InN [P42/mnm, #136] (-1% biaxial strain in the (001) plane) was studied in HSE06 hybrid DFT, where its theoretical band gap equals 0.9 eV. As measured, unstrained InN (wurtzite, P63mc) has a band gap of 0.69 eV (0 K).

Within r2SCAN meta-GGA, NbMoAl6 [P4/mmm, #123] (-4.5% uniaxial strain along [001]) is found to have a volume of 15 Å³/atom.

L12 FePt3 [Pm-3m] (at 2.5 GPa) was studied in r2SCAN meta-GGA (remark: not the ground state), where its net moment equals 1.2 μB/atom. As measured, FePt3 (disordered, Fm-3m) at ambient pressure has a saturation moment per atom of 1 μB (disordered by plastic deformation, 24.9 at.% Fe).

SrPdBi2O6 [R3] was studied in vdW-DF2 (remark: doubtful), where its hole mass (harmonic mean over directions) equals 6.929 m_e.